{"compound": "magnesium- and tantalum-codoped wurtzite AlN, with 16.7% and 8.33% of cation sites occupied, respectively", "system": "single-domain (0001) epitaxial film, +2% biaxial strain, alloy modeled by one Al36Mg8Ta4N48 SQS", "method": "LDA", "remark": "not checked against measurements", "elastic constant C11 [GPa]": 306, "elastic constant C12 [GPa]": 118, "elastic constant C13 [GPa]": 117, "elastic constant C33 [GPa]": 207, "elastic constant C44 [GPa]": 109}
{"compound": "wurtzite GaN with 8.33% Lu on the cation sublattice", "system": "single-domain (0001) epitaxial film, 0% biaxial strain, alloy modeled by one Ga44Lu4N48 SQS", "method": "LDA", "remark": "not checked against measurements", "elastic constant C11 [GPa]": 332, "elastic constant C12 [GPa]": 139, "elastic constant C13 [GPa]": 113, "elastic constant C33 [GPa]": 346, "elastic constant C44 [GPa]": 87}
{"compound": "Pca2₁ ZrO2 with 6.25% Ce on the cation sites", "system": "biaxially strained (-1%) (001) film, one Zr30Ce2O64 special quasi-random supercell, monodomain state, direction 1 the long axis and direction 3 the polar axis, with P measured from fluorite", "method": "r²SCAN+rVV10", "remark": "not checked against measurements", "elastic constant C11 [GPa]": 401, "elastic constant C22 [GPa]": 386, "elastic constant C33 [GPa]": 385, "elastic constant C23 [GPa]": 138, "elastic constant C13 [GPa]": 127, "elastic constant C12 [GPa]": 172}
{"compound": "polar orthorhombic Hf0.5Zr0.5O2 (space group 29) with cation-site Mg at 3.12% and compensating O vacancies on 1.56% of the O sublattice", "system": "biaxially strained (-1%) (001) film, one Zr16Hf15MgO63 special quasi-random supercell, monodomain state, direction 1 the long axis and direction 3 the polar axis, with P measured from fluorite", "method": "LDA", "remark": "not checked against measurements", "elastic constant C11 [GPa]": 423, "elastic constant C22 [GPa]": 400, "elastic constant C33 [GPa]": 408, "elastic constant C23 [GPa]": 146, "elastic constant C13 [GPa]": 142, "elastic constant C12 [GPa]": 187}
{"compound": "wurtzite AlN with In on 8.33% of the cation sites, with the dopants filling whole columns along c", "system": "stress-free, Al44In4N48 cell, single domain", "method": "HSE06", "remark": "not checked against measurements", "elastic constant C11 [GPa]": 386, "elastic constant C12 [GPa]": 138, "elastic constant C13 [GPa]": 107, "elastic constant C33 [GPa]": 374, "elastic constant C44 [GPa]": 114}
{"compound": "polar orthorhombic (Pca21) Hf0.5Zr0.5O2 with Mg on 3.12% of the cation sites and compensating vacancies on 1.56% of the O sites", "system": "stress-free, one quasi-random Zr16Hf15MgO63 cell, single domain, axis 1 the long one and 3 along the polarization as counted from fluorite", "method": "r²SCAN+rVV10", "remark": "not checked against measurements", "elastic constant C11 [GPa]": 374, "elastic constant C22 [GPa]": 390, "elastic constant C33 [GPa]": 390, "elastic constant C23 [GPa]": 129, "elastic constant C13 [GPa]": 113, "elastic constant C12 [GPa]": 145}
{"compound": "HfO2 (polar orthorhombic, No. 29) doped with In and Nb on 3.12% and 3.12% of the cation sites respectively", "system": "0 GPa, Hf30InNbO64 quasirandom supercell, single configuration, single domain, 1-axis on the long axis, 3-axis on the polarization vector as defined from cubic fluorite", "method": "LDA", "remark": "not checked against measurements", "elastic constant C11 [GPa]": 421, "elastic constant C22 [GPa]": 413, "elastic constant C33 [GPa]": 398, "elastic constant C23 [GPa]": 140, "elastic constant C13 [GPa]": 132, "elastic constant C12 [GPa]": 170}
{"compound": "ZrO2 (polar orthorhombic, No. 29) doped with La and Ta on 6.25% and 6.25% of the cation sites respectively", "system": "0 GPa, Zr28La2Ta2O64 quasirandom supercell, single configuration, single domain, 1-axis on the long axis, 3-axis on the polarization vector as defined from cubic fluorite", "method": "r²SCAN+rVV10", "remark": "not checked against measurements", "elastic constant C11 [GPa]": 342, "elastic constant C22 [GPa]": 374, "elastic constant C33 [GPa]": 351, "elastic constant C23 [GPa]": 126, "elastic constant C13 [GPa]": 104, "elastic constant C12 [GPa]": 138}